Formula  Space group  Theory  4d-projected electron count per Ag site in the occupied bands  Mean energy of the filled silver 4d states measured from the Fermi level [eV]  3p-projected electron count per Al site in the occupied bands  Mean energy of the filled aluminum 3p states measured from the Fermi level [eV]
Al3Ag4  No. 12  r2SCAN  9.8  -5.59  2.4  -4.04